Computed values

AlAs (F-43m, no. 216), antiphase boundary on (110), at +2% equibiaxial in-plane strain, after lateral sliding from ideal registry by HSE06 on r2SCAN geometries (remark: not checked against measurements) → fault energy per unit area 866 mJ/m²
GaNi3 (Pm-3m, no. 221), antiphase boundary on (001), R = 1/2[110] by PBEsol on r2SCAN geometries (remark: the same calculation in r2SCAN missed its lab check) → fault energy per unit area -29.4 mJ/m²
NTi (Fm-3m, no. 225), coherent twin boundary through the anions on (111) by PBEsol on r2SCAN geometries (remark: not checked against measurements) → fault energy per unit area 698 mJ/m²
Mo (Im-3m, no. 229), coherent twin boundary on (112), ε∥ = +2% (biaxial, in-plane, tension positive) by PBEsol on r2SCAN geometries (remark: not checked against measurements) → fault energy per unit area 613 mJ/m²
CSi (P6_3mc, no. 186), single Shockley stacking fault (4,2) on (0001), 6H structure, Zhdanov numbers read going to the Si-terminated face, +3% strain perpendicular to the plane (tension positive), mechanical work at that constant stress taken into account by DFT (r2SCAN) (remark: not checked against measurements) → fault energy per unit area 2.1 mJ/m²
Ru (P6_3/mmc, no. 194), I2 stacking fault on (0001), ε∥ = −2% (biaxial, in-plane, tension positive) by LDA on r2SCAN geometries (remark: not checked against measurements) → fault energy per unit area 601 mJ/m²
AlSb (F-43m, no. 216), intrinsic stacking fault on (111), at an electron carrier density ne of 10×10^20 cm^-3 by DFT (r2SCAN) (remark: not checked against measurements) → fault energy per unit area 21.0 mJ/m²
Cu (Fm-3m), inclusion of four hexagonally stacked layers on (111), both faces together by PBEsol on r2SCAN geometries (remark: not checked against measurements) → fault energy per unit area 99.2 mJ/m²
BN (F-43m), antiphase boundary on (110), after sliding sideways from the ideal structure, with 2×10²⁰ free electrons per cm³ by LDA on r2SCAN geometries (remark: not checked against measurements) → fault energy per unit area 5982 mJ/m²
InP (F-43m), coherent twin boundary on (111), a rotation twin by LDA on r2SCAN geometries (remark: not checked against measurements) → fault energy per unit area 10.4 mJ/m²
CdS (P6_3mc, no. 186), inversion domain boundary of the type IDB* on (10-10), ε∥ = +2% (biaxial, in-plane, tension positive) by LDA on r2SCAN geometries (remark: not checked against measurements) → fault energy per unit area 99.0 mJ/m²
intrinsic (111) stacking fault in a random A1-type Al0.917Si0.083 solid solution, neglecting segregation by PBEsol on r2SCAN geometries (remark: the same calculation in r2SCAN missed its lab check) → fault energy 101 mJ/m²
AsB (F-43m, no. 216), antiphase boundary on (110), laterally displaced from the ideal structure by DFT (r2SCAN) (remark: not checked against measurements) → fault energy per unit area 314 mJ/m²
Ge (Fd-3m, no. 227), intrinsic stacking fault on (111), using a short periodic cell by HSE06 on r2SCAN geometries (remark: the same calculation in r2SCAN missed its lab check on alloys) → fault energy per unit area 68.5 mJ/m²
GaP (F-43m, no. 216), intrinsic stacking fault on (111), hole concentration 2×10²⁰ cm⁻³ by DFT (r2SCAN) (remark: not checked against measurements) → fault energy per unit area 46.0 mJ/m²
Al3Sc (Pm-3m, no. 221), superlattice intrinsic stacking fault on (111), translation vector 1/3[-1-12], at a constant stress giving 3% elongation along the plane normal, with the work against it counted by LDA on r2SCAN geometries (remark: the same calculation in r2SCAN missed its lab check) → fault energy per unit area 270 mJ/m²